Q: What does derived from HSE06, and from the study of a defect (r²SCAN, against HSE06's band edges, with one trapped carrier's self-interaction removed) give for the Ca_Nd defect in neodymium tantalum oxide (Nd3TaO7) in C2221, #20 (remark: 4f levels left out)?
A: The energy distance of the dopant acceptor level from the valence or conduction band edge, whichever is closer is 0.89 eV.

Task: estimate the derived from HSE06, and from the study of a defect (r²SCAN, against HSE06's band edges, with one trapped carrier's self-interaction removed) result for the Zn_Ga defect in ordered Ga0.75Al0.25N in Pm, #6.
Answer: energy distance of the dopant acceptor level from the valence or conduction band edge, whichever is closer 0.75 eV

Q: What does derived from HSE06 and from a hydrogen-like model (on r²SCAN's band mass) give for the Li_Be defect in zinc beryllium sulfide (ZnBeS2) in R3m, #160?
A: The energy distance of the dopant acceptor level from the valence or conduction band edge, whichever is closer is 0.16 eV.

Task: estimate the derived from HSE06, and from the study of a defect (r²SCAN, against HSE06's band edges, with one trapped carrier's self-interaction removed) result for the Li_Zn defect in wurtzite zinc oxide in P63mc, #186.
Answer: energy distance of the dopant acceptor level from the valence or conduction band edge, whichever is closer 0.37 eV

Task: estimate the derived from HSE06, and from the study of a defect (r²SCAN+rVV10, against HSE06's band edges) result for the K_Ba defect in Ba3Ge2S7 in P21/c, #14.
Answer: energy distance of the dopant acceptor level from the valence or conduction band edge, whichever is closer 0.75 eV

Q: What does derived from HSE06, and from the study of a defect (r²SCAN, against HSE06's band edges) give for the Al_Ti defect in ordered Ba0.75Sr0.25TiO3 in I4mm, #107?
A: The energy distance of the dopant acceptor level from the valence or conduction band edge, whichever is closer is 0.56 eV.

Task: estimate the derived from HSE06, and from the study of a defect (r²SCAN, against HSE06's band edges, with one trapped carrier's self-interaction removed) result for the Cd_In defect in indium monosulfide in Pnnm, #58.
Answer: energy distance of the dopant acceptor level from the valence or conduction band edge, whichever is closer 0.52 eV